DFT results

At the HSEsol level, cubic PtSTe in F-43m shows a calculated lowest direct bandgap of 1.362 eV.
At the HSE06 hybrid DFT level, trigonal MgBAsO5 in P3_121 shows a calculated band gap of 4.66 eV.